Calculations on CH₃CNHC on Ru(101̄5) with optB88-vdW//rev-vdW-DF2 (remark: the same calculation in rev-vdW-DF2 missed its lab check) yield a formation energy taking CH₄(g), NH₃(g) and H₂(g) as reference states of 2.18 eV. With RPBE//rev-vdW-DF2, we obtain for Mo(CH₃)Cl₃ on Mo(110) (remark: the same calculation in rev-vdW-DF2 missed its lab check; a bond is so stretched that an adsorbate may be little more than its pieces) a ΔE_form (ref. Mo(s), CH₄(g), HCl(g), H₂(g)) of -2.42 eV. With HSE06 (relaxed in HSE06), we obtain for H_i in amorphous InGaZnO₄ (mean over sites, EF = Ec, versus ½H₂) (remark: a learned potential made the glass; not checked against measurements; some of its traps are shallow in r2SCAN, and may ionise in a larger cell) an E_form, charge state -1 of 0.66 eV. Calculations on CH₂NCH adsorbed on the Si-terminated (112) surface of tetragonal MoSi₂ with r²SCAN+rVV10//rev-vdW-DF2 (remark: the same calculation in rev-vdW-DF2 missed its lab check) yield a formation energy taking CH₄(g), NH₃(g) and H₂(g) as reference states of 2.68 eV. With RPBE, we obtain for an Ir vacancy in the (111) surface of fcc Ir (non-reconstructed surface) (remark: not checked against measurements) a formation energy with respect to the bulk of 1.45 eV. With rev-vdW-DF2, we obtain for AlCpCl adsorbed on Al/Ir-terminated IrAl(110) (remark: this method missed its lab check) a ΔE_form (ref. Al(s), CH₄(g), HCl(g), H₂(g)) of 1.56 eV. With rev-vdW-DF2, we obtain for incoming H atom adsorbed on Rh(111) with 4.0 CH per nm² already on the surface (surface cell area 1.01 nm²) (remark: this method missed its lab check on clean surfaces) a formation energy w.r.t. H₂ gas of -0.48 eV and an E_ads − E_ads(clean surface), positive if weaker of 0.04 eV. With HSE06 (relaxed in HSE06), we obtain for chlorine interstitial (Cl_i) in a-In-Ga-Zn-O with In:Ga:Zn = 10:1:1 (where at net charge -1 it sits as a chloride ion forming 2.68 Å, 2.75 Å and 2.82 Å Cl–In bonds, electron chemical potential at the CBM, referred to (1/2)Cl₂) (remark: a learned potential made the glass; not checked against measurements; one site in one model) an E_form, charge state -1 of -0.22 eV.